Simulation summary

- SnSi₃ (space group P3m1): DFT (PBE) unit-cell edge length a 4.051 angstrom, lattice parameter c 6.732 angstrom, volumetric mass density 3.522 g/cm3, mean nearest-neighbor separation 2.436 angstrom, minimum interatomic distance excluding H atoms 2.374 angstrom
- rocksalt lithium bromide (space group Fm-3m): DFT (PBE) unit-cell edge length a 5.513 angstrom, volumetric mass density 3.443 g/cm3, mean nearest-neighbor separation 2.756 angstrom, mean nearest-neighbour (NN) distance of bromine for a coordination number of 6 2.756 angstrom; vs measured: a = 5.49 Å (NaCl structure, x-ray diffraction), density 3.46 g/cm³ (theoretical density)